| Crystal | Space group | Method | Near-Fermi-level density of states (DOS, window half-width ≈ 0.2 eV) [states/eV per atom] |
|---|---|---|---|
| tetragonal PtAl4Si | P4/mmm | BEEF-vdW | 0.286 |